Simulation summary

MnTe$_2$ (I4$_1$/amd, tetragonal) by r²SCAN -> net magnetization 1.12 μB/atom
HoIr2BeSi (I4mm) by PBE (remark: 4f moments left out) -> net magnetization 0.00 μB/atom